Calculated properties

first transition state in the aqueous cleavage of the Si-N bond of SiF3-NHSiH3 (a cluster model of silicon nitride) by HF with HCl, 3 further explicit waters, etchant at 1 mol/L, its parts already together, associative path; at this point: Si-F forms by B3LYP-D4/C-PCM → r(Si–N_leaving) 1.668 Å, magnitude of the imaginary vibrational frequency 50 1/cm, Si-F distance (forming bond) 2.829 Å, angle of the bond being formed to the leaving-group bond 78 deg
first intermediate in the aqueous cleavage of the Si-N bond of SiF2-NH in the ring SiF2NH(SiH2NH)2 (a cluster model of silicon nitride) by water, 3 further explicit waters, in pure water, associative path; at this point: adduct by B3LYP-D4/C-PCM → r(Si–N_leaving) 1.725 Å, d(Si–O) of the new bond 1.954 Å, angle between the newly bound group and the leaving group at the reaction center 86 deg
second transition state in the aqueous cleavage of the Si-N bond of Si(NH2)F2-N(SiH3)2 (a cluster model of silicon nitride) by acid hydrolysis with H3O⁺, 3 further explicit waters, etchant at 1 mol/L, associative path; at this point: H transfer by B3LYP-D4/C-PCM → r(Si–N_leaving) 1.722 Å, magnitude of the imaginary vibrational frequency 214 1/cm
second transition state in the aqueous cleavage of the Si-N bond of Si(OSiH3)(NH2)2-NHSiH3 (a cluster model of silicon oxynitride) by OH⁻, 3 further explicit waters, etchant at 1 mol/L, associative path; at this point: H transfer by B3LYP-D4/C-PCM → r(Si–N_leaving) 1.962 Å, magnitude of the imaginary vibrational frequency 913 1/cm